| crystal | space group | system | method | remark | result |
|---|---|---|---|---|---|
| GaF3(01-12) at its fivefold site | - | top Ga atom (originally bonded to 5 F) carrying 1 HCOO (the surface has 1 F fewer), 2.01 nm² cell | r2SCAN+rVV10 | - | Bader net atomic charge (NAC) of Ga 2.22 e; total Bader charge on the ligands -0.62 e; outward displacement of the Ga atom 0.20 Å; minimum Ga-surface bond length 1.88 Å; number of surface bonds retained by the Ga atom 5 |
| F-terminated β-Ga2O3(010) (11.6 F/nm²) | - | top Ga atom (originally bonded to 3 F and 2 O) carrying 2 SCH3 (the surface has 2 F fewer), cell area 1.37 nm² | r2SCAN+rVV10 | a state may be metastable; the surface is metastable, as it has a lower form | Bader net atomic charge (NAC) of Ga 1.88 e; total Bader charge on the ligands -0.60 e; outward displacement of the Ga atom 0.16 Å; minimum Ga-surface bond length 1.87 Å; number of surface bonds retained by the Ga atom 4 |
| hafnon (HfSiO4) | - | Ga_Hf center | r2SCAN | - | Bader charge on Ga for defect charge state q = +1 2.09 e; Bader charge on Ga for defect charge state q = -1 2.09 e; Bader charge on Ga for defect charge state q = -2 1.52 e; Bader charge on Ga for defect charge state q = -3 0.91 e |
| GaN(0001), with three Cl for every four top Ga atoms | - | top Ga atom (originally bonded to 3 N and 2 Cl) carrying 2 hfac (the surface has 2 Cl fewer), 1.05 nm² cell | r2SCAN+rVV10 | a state may be metastable; crowded by its periodic images; the polar slab has an unscreened field | Bader net atomic charge (NAC) of Ga 1.98 e; total Bader charge on the ligands -1.39 e; outward displacement of the Ga atom 3.75 Å; minimum Ga-surface bond length 2.39 Å; number of surface bonds retained by the Ga atom 2 |
| 2H-MoS2 | P63/mmc | Ga on Mo's site | r2SCAN+rVV10 | this charge state isn't settled | Bader charge on Ga for defect charge state q = -1 1.31 e |
| ZrSiO4 | I41/amd | Ga on Zr's site | r2SCAN | - | Bader charge on Ga for defect charge state q = +1 2.09 e; Bader charge on Ga for defect charge state q = -1 2.09 e; Bader charge on Ga for defect charge state q = -2 1.54 e; Bader charge on Ga for defect charge state q = -3 0.95 e |
| MgAl2O4 spinel | Fd-3m, No. 227 | Ga_Al center | r2SCAN | - | Bader charge on Ga for defect charge state q = 0 1.99 e; Bader charge on Ga for defect charge state q = -2 0.72 e |
| 4H-SiC | - | Ga_Si center, 2b site, CN = 4 (C), d_avg = 1.89 Å | r2SCAN | - | Bader charge on Ga for defect charge state q = -1 1.31 e |